Computed values

* rutile TiO2 [P42/mnm, no. 136], substitutional Ir impurity at the Ti site (Ir_Ti), charge +1, spin 1, about D2h symmetry, nucleus: Ti with 6 O at 1.88 to 2.05 Å, 3.61 Å from the atom with the most spin, mean of 4 alike: r2SCAN on HSE06 geometries (remark: hardly checked against measurements for such a metal; in a test radical the isotropic part was over 25% off the all-electron value) isotropic HFCC of titanium-47 -0.14 MHz, ⁴⁷Ti anisotropic hyperfine coupling b (A∥ = a + 2b) -0.31 MHz